Formula & Case & Method & Remark & Result \\
\hline
bare W(110) surface & surface W atom (bonded to 10 W, and to Cl of the adsorbate; 0.1 Å above the adsorbate-free surface's top heavy atom; one of 2 alike) beside intact adsorbed Si(nPr)Cl3, coverage 0.88 per nm² & r2SCAN ΔSCF on r2SCAN+rVV10 geometries & its lab check passed, but had no case like this; at best metastable, as a reacted form is lower & W 4f7/2 core-level binding energy relative to EF (calibrated against one experimental peak) 31.22 eV; binding energy offset of the tungsten 4f7/2 photoemission peak from the substrate's own peak -0.17 eV; ΔBE_initial(W 4f7/2) vs. substrate peak 0.00 eV; core-hole screening contribution to the W 4f7/2 BE shift relative to the substrate signal -0.17 eV \\
bare Cu(100) surface & W atom (in C5O5W; bonded to 5 C, and to 4 Cu of the surface) of reacted W(CO)6 (split into C5O5W (on Cu) and CO (on Cu)), coverage 0.99 per nm² & r2SCAN ΔSCF on r2SCAN+rVV10 geometries & its lab check passed, but had no case like this; its calibration, in a metal, may not carry over; other products may be lower; less sure for a transition metal in a compound & W 4f7/2 core-level binding energy relative to EF (calibrated against one experimental peak) 31.34 eV \\
bare AlN(10-10) & W atom (bonded to 6 C) of intact adsorbed W(CO)6, coverage 1.08 per nm² & r2SCAN ΔSCF on r2SCAN+rVV10 geometries & its lab check passed, but had no case like this; its calibration, in a metal, may not carry over; at best metastable, as a reacted form is lower; a bond of the surface opens; less sure for a transition metal in a compound & W 4f7/2 BE (vs. E_vac of the adsorbate-free surface, one-point calibration to experiment) 35.56 eV \\
(010)-oriented monoclinic HfO2 between (110)-oriented tungsten electrodes with an additional 5.6 oxygen atoms per square nanometre & W atom (bonded to 1 O at 2.04 Å and 10 W at 2.71 to 3.18 Å; bonded to the added O; 4.4 Å into the electrode from the electrode's other outer plane) at interstitial O (3.5 Å into the electrode from the electrode's outer plane) in a stack & PBEsol ΔSCF on r2SCAN geometries & atoms' shifts narrowly missed their lab check; one small model of the interface & Fermi-level-referenced W 4f7/2 binding energy (calibrated with one measured line) 31.34 eV; shift in the tungsten 4f binding energy from its average in the interior of the electrode in the structure without the defect 0.20 eV; initial-state term of the W 4f XPS chemical shift, measured from the mean peak position within the electrode of the model without the defect 0.29 eV; ΔEB(W 4f), final-state component, with zero at the mean line inside the electrode of the defect-free stack -0.09 eV \\
bare cubic TaN(100), distorted & W atom (in C12H30N4W; bonded to 4 N, and to N of the surface) of reacted W(NtBu)2(NMe2)2 (split into C10H24N3W (on N and Ta) and C2H6N (on Ta)), coverage 0.65 per nm² & PBEsol ΔSCF on r2SCAN+rVV10 geometries & its lab check passed, but had no case like this; the thin slab distorts; the surface is metastable, as it has a lower form; the slab is probably too thin, so it may be 0.4 eV off; its calibration, in a metal, may not carry over; other products may be lower; less sure for a transition metal in a compound & W 4f7/2 core-level binding energy relative to EF (calibrated against one experimental peak) 32.40 eV \\
amorphous InGaZnO4 with 6.9 OH per nm² & W atom (in F4W; bonded to 4 F, and to 2 O of the surface) of the adsorbed product of the step O-H* + O-WF5* → (O)2WF4* + HF (earlier: WF6 binds at O-H and loses F as HF), coverage 0.86 per nm² & HSE06 ΔSCF on r2SCAN+rVV10 geometries & its lab check passed, but had no case like this; one small patch, and a learned potential made the glass; the surface is metastable, as it has a lower form; its calibration, in a metal, may not carry over; the product may have lower forms; less sure, as electrons probably drifted into a level that the hole pulls down; functionals disagree widely; less sure for a transition metal in a compound & W 4f7/2 BE (vs. E_vac of the adsorbate-free surface, one-point calibration to experiment) 42.28 eV \\
CoSi2(111) without adsorbates, its outer trilayer consisting of one Co plane between two Si planes & W atom (in Cl5W; bonded to 5 Cl, and to Co and Si of the surface) of reacted WCl6 (split into Cl5W (on Co and Si) and Cl (on Si)), coverage 0.91 per nm² & RPBE ΔSCF on r2SCAN+rVV10 geometries & its lab check passed, but had no case like this; its calibration, in a metal, may not carry over; other products may be lower; less sure for a transition metal in a compound & W 4f7/2 core-level binding energy relative to EF (calibrated against one experimental peak) 32.39 eV \\
amorphous Al2O3 between W(110) electrodes with 6.2 more O per nm² & W atom (bonded to 2 O at 2.18 to 2.26 Å and 10 W at 2.65 to 3.21 Å; 3.6 Å from the defect's centre; in the electrode's outer plane) at F on O's site (1.8 Å into the amorphous Al2O3 from the electrode's outer plane) in a stack & r2SCAN ΔSCF & atoms' shifts narrowly missed their lab check; one small model of the interface; the stack has a lower, rebuilt form; includes a wider rearrangement of the stack; atoms move off their sites & Fermi-level-referenced W 4f7/2 binding energy (calibrated with one measured line) 31.22 eV; shift in the tungsten 4f binding energy from its average in the interior of the electrode in the structure without the defect 0.10 eV \\